Calculated properties

amorphous SiO2 on amorphous InGaZnO4 (model 2), O atom (bonded to 1 Zn at 1.91 Å and 2 In at 2.10 to 2.23 Å; 2.7 Å from the defect's centre; 1.5 Å into the amorphous InGaZnO4 from the interface) at Cu on Ga's site with added H (charge 0; spin moment 1 μB; 3.6 Å into the amorphous InGaZnO4 from the interface) in a stack by HSE06 ΔSCF (remark: atoms' shifts narrowly missed their lab check; one small model of the interface; the mean of any spin-split line; a lower structure may be missing) => O 1s XPS peak shift toward higher binding energy from the average position inside the amorphous InGaZnO4 before the defect is introduced -0.51 eV